Calculated properties

At the MACE-MPA-0 (machine-learned potential) level, Y3Au4Si4 (Immm, orthorhombic) shows a shear modulus (Hill average) of 45.20 GPa, a Young's modulus (Hill average) of 117.7 GPa and a Poisson's ratio (Hill average) of 0.302.

At the SevenNet-l3i5 (machine-learned potential) level, Sc3CuZn3Si2 (P-62m, hexagonal) shows a shear modulus (Hill average) of 38.72 GPa, a Young's modulus (Hill average) of 103.2 GPa, an elastic constant C11 of 137.8 GPa, an elastic constant C12 of 73.78 GPa, an elastic constant C13 of 87.87 GPa and an elastic constant C33 of 159.6 GPa.

At the SevenNet-l3i5+D3(BJ) (machine-learned potential) level, Zn2SnGeO6 (R3, rhombohedral) shows a shear modulus (Hill average) of 82.60 GPa, a Young's modulus (Hill average) of 216.0 GPa, a highest zone-centre vibration of the computed cell of 679.4 cm⁻¹, an energy of mixing from ZnSnO3 and ZnGeO3 in the R3c structure of 2.566 meV/atom, a Poisson's ratio (Hill average) of 0.308 and a longitudinal speed of sound in a polycrystal of 6.754 km/s.

At the EAM (force field) level, Co3NiPt4 (P1) shows a shear modulus (Hill average) of 60.50 GPa, a Young's modulus (Hill average) of 166.8 GPa, a highest zone-centre vibration of the computed cell of 254.6 cm⁻¹, an energy of mixing from NiPt and CoPt in the C2/m structure of 0.734 meV/atom, a Poisson's ratio (Hill average) of 0.378 and a longitudinal speed of sound in a polycrystal of 4.332 km/s.